Simulation summary

formula  symmetry  method  net magnetization [T]
potassium copper plutonium oxide (K2CuPu3O12)  P-1, No. 2  r²SCAN+U  0.21